1. GaAs in F-43m, constant hydrostatic P = −2 GPa, (111)[11-2] shear, other σ_ij relaxed, stress and strain referenced to the state under P alone: r²SCAN ε_⊥ (normal to the slip plane) at shear strain γ = 42% -1.0 %, ε_⊥ (normal to the slip plane) at shear strain γ = 45.5% -1.5 %, ε_⊥ (normal to the slip plane) at shear strain γ = 49% -1.9 %, ε_⊥ (normal to the slip plane) at shear strain γ = 52.5% -2.2 %
2. Si in Fd-3m, ordered alloy with Sn on 1 of 8 Si sites, neutral Si7Sn cell of symmetry P-43m, in shear on (111) along [11-2], other stresses relaxed: r²SCAN ε_⊥ (normal to the slip plane) at shear strain γ = 21% 0.1 %, ε_⊥ (normal to the slip plane) at shear strain γ = 24.5% 0.0 %, ε_⊥ (normal to the slip plane) at shear strain γ = 28% -0.3 %, ε_⊥ (normal to the slip plane) at shear strain γ = 31.5% -0.6 %, ε_⊥ (normal to the slip plane) at shear strain γ = 35% -0.9 %
3. WSi2 in I4/mmm, C11b-type, sheared along [1-11] on the (110) plane, remaining stresses relaxed to zero: r²SCAN ε_⊥ (normal to the slip plane) at shear strain γ = 1.4% 0.0 %, ε_⊥ (normal to the slip plane) at shear strain γ = 3.5% 0.1 %, ε_⊥ (normal to the slip plane) at shear strain γ = 7% 0.4 %, ε_⊥ (normal to the slip plane) at shear strain γ = 10.5% 0.9 %, ε_⊥ (normal to the slip plane) at shear strain γ = 14% 1.5 %, ε_⊥ (normal to the slip plane) at shear strain γ = 17.5% 2.2 %
4. NiAl in Pm-3m, in shear on (112) along [-1-11], other stresses relaxed: r²SCAN ε_⊥ (normal to the slip plane) at shear strain γ = 21% 4.9 %, ε_⊥ (normal to the slip plane) at shear strain γ = 24.5% 5.5 %, ε_⊥ (normal to the slip plane) at shear strain γ = 28% 6.0 %, ε_⊥ (normal to the slip plane) at shear strain γ = 31.5% 6.4 %, ε_⊥ (normal to the slip plane) at shear strain γ = 35% 6.5 %, ε_⊥ (normal to the slip plane) at shear strain γ = 38.5% 6.3 %
5. AlN in P6_3mc, ordered alloy with gallium at a site fraction x = 1/2 on the aluminum sublattice, wurtzite, charge-neutral AlGaN2 cell, space group P3m1, Ga occupying entire (0001) planes, (10-10)[-12-10] shear with all other stress components relaxed: r²SCAN ε_⊥ (normal to the slip plane) at shear strain γ = 1.4% 0.0 %, ε_⊥ (normal to the slip plane) at shear strain γ = 3.5% 0.1 %, ε_⊥ (normal to the slip plane) at shear strain γ = 7% 0.4 %, ε_⊥ (normal to the slip plane) at shear strain γ = 10.5% 0.9 %, ε_⊥ (normal to the slip plane) at shear strain γ = 14% 1.4 %, ε_⊥ (normal to the slip plane) at shear strain γ = 17.5% 2.0 %
6. InP in F-43m, pure shear stress on the (110) plane in the [001] direction: r²SCAN ε_⊥ (normal to the slip plane) at shear strain γ = 21% 0.9 %, ε_⊥ (normal to the slip plane) at shear strain γ = 24.5% 1.9 %, ε_⊥ (normal to the slip plane) at shear strain γ = 26.2% 2.9 %, ε_⊥ (normal to the slip plane) at shear strain γ = 27.1% 3.4 %, ε_⊥ (normal to the slip plane) at shear strain γ = 28% 4.6 %
7. NiSi in Pnma, MnP prototype, b < a < c setting, isotropic in-plane tensile strain in (010), perpendicular direction free to relax: r²SCAN out-of-plane strain at 16% biaxial strain -20.3 %, out-of-plane strain at 17% biaxial strain -20.8 %, out-of-plane strain at 17.6% biaxial strain -21.1 %, out-of-plane strain at 18% biaxial strain -21.4 %, out-of-plane strain at 18.5% biaxial strain -21.6 %, out-of-plane strain at 19% biaxial strain -21.7 %
8. TiN in Fm-3m, pure shear stress on the (110) plane in the [001] direction: r²SCAN ε_⊥ (normal to the slip plane) at shear strain γ = 1.4% 0.0 %, ε_⊥ (normal to the slip plane) at shear strain γ = 3.5% 0.0 %, ε_⊥ (normal to the slip plane) at shear strain γ = 7% -0.1 %, ε_⊥ (normal to the slip plane) at shear strain γ = 10.5% -0.2 %, ε_⊥ (normal to the slip plane) at shear strain γ = 14% -0.3 %, ε_⊥ (normal to the slip plane) at shear strain γ = 17.5% -0.4 %